First-principles data

gas-phase dissociation IrMe2 → IrMe + CH3 by B2GP-PLYP-D3(BJ)//ωB97X-D3(BJ) (remark: not checked against measurements) -> energy required to break the bond at T = 0 K 2.63 eV
gas-phase dissociation Ga(CH2SiMe3)Cl2 → Ga(CH2SiMe3)Cl + Cl by ωB97M-V//ωB97X-D3(BJ) (remark: not checked against measurements) -> energy required to break the bond at T = 0 K 4.37 eV
cleavage of the Cd(OH)–OH bond in gas-phase Cd(OH)2 by CCSD(T)//ωB97X-D3(BJ) (remark: not checked against measurements) -> energy required to break the bond at T = 0 K 3.53 eV
the gas-phase dissociation AlCl3(thf) → AlCl3 + THF, thf: tetrahydrofuran by r²SCAN-D4//ωB97X-D3(BJ) (remark: not checked against measurements) -> energy required to break the bond at T = 0 K 1.59 eV
cleavage of the Rh(SiH3)(CO)3–CO bond in gas-phase Rh(SiH3)(CO)4 by B2GP-PLYP-D3(BJ)//ωB97X-D3(BJ) (remark: not checked against measurements) -> energy required to break the bond at T = 0 K 1.03 eV
the gas-phase dissociation BF(NH2)2 → BF(NH2) + NH2 by PBE0-D3(BJ)//ωB97X-D3(BJ) (remark: not checked against measurements) -> energy required to break the bond at T = 0 K 5.42 eV
gas-phase dissociation SiH3(CH2tBu) → SiH2(CH2tBu) + H by ωB97M-V//ωB97X-D3(BJ) (remark: not checked against measurements) -> energy required to break the bond at T = 0 K 3.94 eV
gas-phase dissociation MoO(NMe2)2 → Mo(NMe2)2 + O by B2GP-PLYP-D3(BJ)//ωB97X-D3(BJ) (remark: not checked against measurements) -> energy required to break the bond at T = 0 K 7.08 eV